Simulation summary

crystal; symmetry; case; theory; ¹³C isotropic hyperfine parameter a_iso [MHz]; anisotropic ¹³C HFC A_aniso (A∥ = A_iso + 2A_aniso) [MHz]; spin density integrated over the atom's Voronoi cell [electrons]
4H-SiC; P63mc; Ga on Si's site next to a vacancy of C, 4H polytype, charge 0, spin 1/2, on the hexagonal site of Si and the quasi-cubic site of C, about Cs symmetry, nucleus: C with 4 Si at 1.87 to 1.89 Å, 4.88 Å from the atom with the most spin, mean of 2 alike; DD-PBE0 on HSE06 geometries; 24.0; 2.85; 0.032
diamond (carbon); -; N-O pair (NC–OC), charge 0, spin 1/2, about Cs symmetry, nucleus: C with 4 C at 1.54 to 1.55 Å, 2.51 Å from the atom with the most spin, mean of 2 alike; PBEsol on HSE06 geometries; 15.4; 1.34; 0.011